Computed values

With hybrid DFT (HSE06), we obtain for AuLaSe2 (space group No. 205) a calculated smallest valence-to-conduction band separation at the same k-point of 2.40 eV.

Measurements on MgSe (NaCl type (B1), Fm-3m) find a formation enthalpy of -272 kJ/mol (298 K). With r2SCANh, we obtain for wurtzite magnesium selenide (space group No. 186) a heat of formation of -1.51 eV per atom.

With DFT (r2SCAN), we obtain for OPYZn (space group No. 166) a ρ of 5.09 g/cm3, a signed distance to the hull of all other phases (positive above) of -39 meV atom⁻¹ and a cohesive energy of 5.04 eV per atom.

Calculations on Pb2MgCdO6 (space group R3) with DFT (r2SCAN) yield a ρ of 8.25 g/cm3, a signed distance to the hull of all other phases (positive above) of 16 meV atom⁻¹ and a cohesive energy of 3.99 eV per atom.